Computed values

Task: estimate the TPSS result for perovskite MgCNi<sub>3</sub>.
Answer: density of states within about 0.2 eV of the Fermi energy 0.866 states/eV per atom

Task: estimate the r2SCAN result for WReS<sub>4</sub> in P-6m2, hexagonal (under 6 GPa pressure).
Answer: density of states within about 0.2 eV of the Fermi energy 0.535 states/eV per atom

Task: estimate the PBE result for Fe<sub>2</sub>Ni in P-3m1, trigonal (-1.2% biaxial strain parallel to (0001)).
Answer: density of states within about 0.2 eV of the Fermi energy 1.214 states/eV per atom, average v<sub>F</sub> 2.701 10⁵ m/s, spin polarisation in the vicinity of the Fermi level -64.53 %, largest on-site spin moment 2.514 Bohr magnetons and ⟨σ<sub>∥</sub>⟩ (tension positive) -5.213 GPa

Task: estimate the SCAN result for TaVS<sub>5</sub> in I4mm, tetragonal.
Answer: density of states within about 0.2 eV of the Fermi energy 0.537 states/eV per atom